DFT results

orthorhombic FeNi2Pd2Zr (space group Imm2, orthorhombic); PET-OMat-S (machine-learned potential); formation energy from the elements: -0.24 eV per atom
trigonal MgSe2Zn (space group P3m1, trigonal); r2SCAN; formation energy from the elements: -1.14 eV per atom
orthorhombic AgS2Y (space group P212121, orthorhombic); MACE-MPA-0 (machine-learned potential); formation energy from the elements: -1.34 eV per atom
orthorhombic LaLu2NbO7 (space group Cmcm, orthorhombic); HSE06; formation energy from the elements: -3.50 eV per atom
orthorhombic AlNi2Si3 (space group C2221, orthorhombic); HSE06; formation energy from the elements: -0.46 eV per atom
tetragonal Au3BaSi (space group P4/nmm, tetragonal); AM05 (remark: doubtful: it includes the strain energy of another functional's geometry); formation energy from the elements: -0.56 eV per atom
orthorhombic S2SeZn3 (space group Cmc21, orthorhombic); PBEsol; formation energy from the elements: -0.77 eV per atom
tetragonal GeLi2RaSe4 (space group I-42m, tetragonal); PBEsol; formation energy from the elements: -1.12 eV per atom
orthorhombic Al4AsInP2Sb2 (space group Imm2, orthorhombic); HSE06; formation energy from the elements: -0.43 eV per atom
monoclinic S2Se3Sn4 (space group Cm, monoclinic); HSE06 (remark: doubtful: it includes the strain energy of another functional's geometry); formation energy from the elements: -0.32 eV per atom
orthorhombic Br2Cl2Fr3K (space group Cmmm, orthorhombic); MS0; formation energy from the elements: -1.99 eV per atom
tetragonal AgCu5 (space group P4/mmm, tetragonal); LDA (remark: doubtful: it includes the strain energy of another functional's geometry); formation energy from the elements: 0.08 eV per atom
tetragonal PdSb2Zr (space group P4/nmm, tetragonal); PET-OMAD-S (machine-learned potential); formation energy from the elements: -0.60 eV per atom
tetragonal CoSc2Si2 (space group P4/mbm, tetragonal); MACE-MPA-0 (machine-learned potential); formation energy from the elements: -0.75 eV per atom
triclinic AsCaSe3 (space group P1, triclinic); PBEsol; formation energy from the elements: -0.78 eV per atom
cubic Au2GaMn (space group Fm-3m, cubic); PET-OMat-S (machine-learned potential); formation energy from the elements: -0.13 eV per atom
SrLa5In4 (space group P4/mmm); optPBE-vdW (remark: doubtful: it includes the strain energy of another functional's geometry); formation energy from the elements: -0.38 eV per atom
hexagonal BiN2SnTi4 (space group P-6m2, hexagonal); r2SCAN; formation energy from the elements: -1.06 eV per atom
cubic Be4GeLi8Sn3 (space group P-43m, cubic); TM (remark: doubtful: the cell isn't fully relaxed); formation energy from the elements: -0.20 eV per atom
BiAlO3 (space group Pcca); SevenNet-0 (machine-learned potential); formation energy from the elements: -2.15 eV per atom
Ga5P3As2 (space group Cm); PBEsol; formation energy from the elements: -0.37 eV per atom
triclinic FeMn2Ni4Pd4Pt (space group P1, triclinic); PBEsol; formation energy from the elements: -0.11 eV per atom
trigonal Ag3Au3In2 (space group P3m1, trigonal); r2SCAN (remark: doubtful: it includes the strain energy of another functional's geometry); formation energy from the elements: 0.03 eV per atom
orthorhombic As2La4STe (space group Imma, orthorhombic); PET-OMAD-S (machine-learned potential); formation energy from the elements: -1.61 eV per atom
orthorhombic Hf4MoN6Nb (space group Amm2, orthorhombic); AM05 (remark: doubtful: it includes the strain energy of another functional's geometry); formation energy from the elements: -1.66 eV per atom
rhombohedral AgAu3Sn3 (space group R-3, rhombohedral); LDA (remark: doubtful: it includes the strain energy of another functional's geometry); formation energy from the elements: -0.08 eV per atom
monoclinic Pb6Se5 (space group C2/m, monoclinic); PBEsol; formation energy from the elements: -0.40 eV per atom
tetragonal Al3NbPd2 (space group P4/mmm, tetragonal); r2SCAN; formation energy from the elements: -0.73 eV per atom
rhombohedral Co3NiO8 (space group R-3m, rhombohedral), two-dimensional crystal, 1-layer; LDA (remark: doubtful: it includes the strain energy of another functional's geometry); formation energy from the elements: -1.15 eV per atom
orthorhombic NiPdSn8 (space group C222, orthorhombic); BEEF-vdW; formation energy from the elements: -0.14 eV per atom
tetragonal AlInS4Sr (space group P4/nbm, tetragonal); r2SCAN; formation energy from the elements: -1.51 eV per atom
orthorhombic Ta2Ti2Zn (space group Fmmm, orthorhombic); HSE06 (remark: doubtful: it includes the strain energy of another functional's geometry); formation energy from the elements: -0.01 eV per atom